DFT results

Crystal	Case	Functional	Remark	Result
amorphous SiO2 with 4.1 OH per 100 Å² of surface	reaction O-H* + Mo(C6H6)2 → O-Mo(C6H6)(C6H6·H)* at a full inhibitor layer of (dimethylamino)trimethylsilane (bound by SiMe3(NMe2) + H* → SiC3H9* + C2H7N; 2.8 per nm²), 10 Pa gas pressure, 1.45 nm² cell	transition-state theory on r2SCAN+rVV10	not checked against measurements; a spectator ligand has slipped on or left its metal; a structure isn't fully relaxed; one patch of a glass that a learned potential made; the slab has a lower form; with estimated vibrations	log10 of the site-normalized forward reaction rate in s⁻¹ at 250 °C, treating the reaction as irreversible -27.1
O-doped layered hexagonal Ga0.75Sc0.25N, held flat, with O on 12.5% of anion sites and 4.17% of cation sites vacant for compensation	no applied stress, one SQS realization with cell contents Ga34Sc12N42O6	r2SCAN+rVV10	not checked against measurements	a-axis length 3.428 angstrom; c-axis lattice constant 4.517 angstrom